DFT results

TiNaCl4 in P2_1/c was studied in r2SCAN+rVV10 (remark: the magnetic order is undecided), where its magnetic moment equals 0.2 μB/atom. PdNiFe in Imm2 was studied in r2SCAN, where its magnetic moment equals 1.4 μB/atom. WVMgB6 in R3m was studied in PBE, where its magnetic moment equals 0.0 μB/atom. Ag3Cs3C16Cl6 in Pm was studied in r2SCAN+rVV10, where its magnetic moment equals 0.0 μB/atom. GaAsO4 in I4_1md was studied in r2SCAN, where its magnetic moment equals 0.0 μB/atom. Within r2SCAN+D4, GeSb4Te4 in P-3m1 is found to have a magnetic moment of 0.0 μB/atom. Ga2Ni2S5 in P-3m1 was studied in r2SCAN+rVV10, where its magnetic moment equals 0.0 μB/atom. vacancy-ordered double perovskite Rb2PdCl6 in Fm-3m was studied in r2SCAN+rVV10, where its magnetic moment equals 0.0 μB/atom.